DFT results

ordered Zr0.75Ti0.25Se3 [Cm]
functional: GFN1-xTB (tight binding)
remark: doubtful: it includes the strain energy of another functional's geometry
energy of mixing from ZrSe3 and TiSe3 in the P21/m structure: 3.544 meV/atom